DFT results

Mo3Co3Al2 in R32, Pb_{Al} defect, 1 in every 8 substituted / LDA / density of states within about 0.4 eV of the Fermi level: 0.943 states/eV per atom
WPt6Cu5 in Cmmm / r²SCAN / density of states within about 0.4 eV of the Fermi level: 0.475 states/eV per atom
TiRu6Al5 in I4/mmm, Ti_{Al}^{0} defect (site 1 of 3), supercell of 24 atoms / r²SCAN / density of states within about 0.4 eV of the Fermi level: 0.624 states/eV per atom
TaNbMoAl9 in Fmm2 / GGA-PBEsol / density of states within about 0.4 eV of the Fermi level: 0.329 states/eV per atom
Ca5Zn2Sb in Fmmm, V_{Ca}^{0} defect (14-fold site), supercell of 32 atoms / r2SCAN+SOC / density of states within about 0.4 eV of the Fermi level: 0.799 states/eV per atom
BaCu3S3 in Pm-3n, V_{S}^{0} defect, supercell of 28 atoms / r²SCAN / density of states within about 0.4 eV of the Fermi level: 0.353 states/eV per atom
WInO4 in I41/a / GGA-PBEsol / density of states within about 0.4 eV of the Fermi level: 0.388 states/eV per atom
HfFeIr2Co2Ga2 in P-4m2 / GGA-PBEsol / density of states within about 0.4 eV of the Fermi level: 0.533 states/eV per atom / spin polarisation near the Fermi level: -36.19 % / largest spin moment on one atom: 2.713 μB
AlB2-type MgB2, Ti_{Mg} defect, 1 in every 8 substituted / r2SCAN-L / density of states within about 0.4 eV of the Fermi level: 0.242 states/eV per atom
Ti2Au in I4/mmm, V_{Au}^{0} defect, supercell of 27 atoms / GGA-PBEsol / density of states within about 0.4 eV of the Fermi level: 0.782 states/eV per atom
Ag2CuSbSe4 in I-42m, Mg substituting for Ag, 1 in 8 / GGA-PBEsol / density of states within about 0.4 eV of the Fermi level: 0.386 states/eV per atom
V2Ru3Ir3 in Pm, Vac_{Ir}^{0} defect (site 1 of 3), supercell of 32 atoms / r²SCAN / density of states within about 0.4 eV of the Fermi level: 0.900 states/eV per atom
Ba4As in Pm-3m, Ge_{As} defect, x_Ge = 12.5% / r2SCAN+rVV10 / density of states within about 0.4 eV of the Fermi level: 1.017 states/eV per atom
ZrPd2 in I4/mmm, neutral Zr-on-Pd antisite, 27-atom cell / r2SCAN+SOC / density of states within about 0.4 eV of the Fermi level: 0.512 states/eV per atom
Sc4CSb2 in I4/mmm, Sn_{Sb} defect, 1 in every 10 substituted / HSE06 / density of states within about 0.4 eV of the Fermi level: 0.611 states/eV per atom
Zr7TaAu2C4As2 in Cm, close pair / GGA-PBEsol / density of states within about 0.4 eV of the Fermi level: 0.524 states/eV per atom
Mg2ScWO6 in R3 / HSE06 (remark: doubtful: the cells may be in different spin or electronic states, so their differences needn't come from the stated change) / density of states within about 0.4 eV of the Fermi level: 0.427 states/eV per atom
Ba2CuGa3Al4 in P-4m2, V_{Ga}^{0} defect (5-fold site), supercell of 30 atoms / GGA-PBEsol / density of states within about 0.4 eV of the Fermi level: 0.394 states/eV per atom
Zr2TiC in P-6m2, P_{C} defect, 1 in every 8 substituted / MS-B86bl (remark: doubtful: the average over energy may be far from the value at the Fermi level itself, and can even change the other way) / density of states within about 0.4 eV of the Fermi level: 0.841 states/eV per atom
PtTe2 in P-3m1 / r2SCAN-L / density of states within about 0.4 eV of the Fermi level: 0.389 states/eV per atom
W2IrCo in P4/mmm, Fe_{Co} defect, 1 in every 8 substituted / GGA-PBEsol / density of states within about 0.4 eV of the Fermi level: 0.642 states/eV per atom
TaSnPt2Se8 in Pm / HSE06+D3(BJ) / density of states within about 0.4 eV of the Fermi level: 0.195 states/eV per atom
MgSc5Zn4 in P4/mmm, Ti_{Sc} defect (site 3 of 3), 1 in every 20 substituted / r²SCAN / density of states within about 0.4 eV of the Fermi level: 0.751 states/eV per atom / spin polarisation near the Fermi level: -0.35 % / largest spin moment on one atom: 1.435 μB
YNi6Ge6 in P-31m / HSE06 / density of states within about 0.4 eV of the Fermi level: 0.342 states/eV per atom
NbRhNi4 in F-43m, Pd_{Rh} defect, 1 in every 4 substituted / GGA-PBEsol / density of states within about 0.4 eV of the Fermi level: 1.108 states/eV per atom
LaPd4Ge2 in P42/mnm, Sn_{Ge} defect, 1 in every 8 substituted / r2SCAN+SOC / density of states within about 0.4 eV of the Fermi level: 0.524 states/eV per atom
Co2AlGe in Fm-3m / optB86b-vdW / density of states within about 0.4 eV of the Fermi level: 0.508 states/eV per atom / spin polarisation near the Fermi level: 14.74 % / largest spin moment on one atom: 0.624 μB
LaGa6 in P4/nbm, In substituting for Ga (5-fold site), 1 in 24 / GGA-PBEsol / density of states within about 0.4 eV of the Fermi level: 0.249 states/eV per atom
Ru2NiAgAl6 in Amm2, V_{Ru}^{0} defect (next to 9 Al, 1 Ni and 4 Ru), supercell of 30 atoms / OFR2 / density of states within about 0.4 eV of the Fermi level: 0.274 states/eV per atom
Ca2Au3Zn6 in P31m, V_{Zn}^{0} defect (7-fold site), supercell of 33 atoms / optB88-vdW / density of states within about 0.4 eV of the Fermi level: 0.412 states/eV per atom
ScAlGe in P4/nmm, Hf_{Sc} defect, 1 in every 8 substituted / HSE06 / density of states within about 0.4 eV of the Fermi level: 0.369 states/eV per atom
AlB2-type MoB2, Ta_{Mo} defect, 1 in every 8 substituted / LDA / density of states within about 0.4 eV of the Fermi level: 0.475 states/eV per atom